DFT results

At the r²SCAN ΔSCF on r²SCAN+rVV10 geometries level, an F atom (in C4F4; bonded to C, and to Mo of the surface; one of 2 alike) of reacted hexafluorobutadiene (split into C4F4 (on Mo) and 2 × F (on Mo)) on adsorbate-free Mo(110) (adsorbed at a surface density of 0.89 × 10¹⁴ per cm²) (remark: not checked against measurements; other products may be lower) shows a core-level F 1s binding-energy shift (relative to F bonded to C in gaseous C4F6, F-C 1.31 Å, after adding the adsorbate-free surface's work function) of -4.90 eV, an initial-state part of the F 1s shift (relative to F bonded to C in gaseous C4F6, F-C 1.31 Å, after adding the adsorbate-free surface's work function) of -1.23 eV and a final-state (screening) part of the F 1s shift (relative to F bonded to C in gaseous C4F6, F-C 1.31 Å, after adding the adsorbate-free surface's work function) of -3.67 eV. According to RPBE ΔSCF on r²SCAN+rVV10 geometries, an F atom (bonded to 3 Ta of the surface; one of 2 alike) of reacted NF3 (split into N (on Ta) and 3 × F (on Ta)) on adsorbate-free Ta(110) (adsorbed at a surface density of 0.81 × 10¹⁴ per cm²) (remark: not checked against measurements; other products may be lower) has a core-level F 1s binding-energy shift (relative to F bonded to N in gaseous NF3, after adding the adsorbate-free surface's work function) of -4.30 eV. According to HSE06 ΔSCF on r²SCAN+rVV10 geometries, an F atom (in C5HF6O2; bonded to C; one of 6 alike) of reacted hexafluoroacetylacetone (enol) (split into C5HF6O2 (on Mg) and H (on O)) on bare MgO(100) (coverage 0.71 per nm²) (remark: not checked against measurements; other products may be lower) has a core-level F 1s binding-energy shift (relative to F bonded to C in gaseous Hhfac, a mean over 6 such atoms) of -1.50 eV. At the PBEsol ΔSCF on r²SCAN+rVV10 geometries level, an F atom (in C4F5; bonded to C; F-C 1.33 Å; one of 4 alike) of reacted hexafluorobutadiene (split into C4F5 (on O) and F (on Hf)) on aminated (001)-oriented monoclinic HfO$_2$ with surface densities of 3.8 nm⁻² for bridging NH$_2$ and 3.8 nm⁻² for bridging OH (adsorbed at a surface density of 0.95 × 10¹⁴ per cm²) (remark: not checked against measurements; the surface is metastable, as it has a lower form; other products may be lower) shows a core-level F 1s binding-energy shift (relative to F bonded to C in gaseous C4F6, F-C 1.31 Å) of -2.38 eV.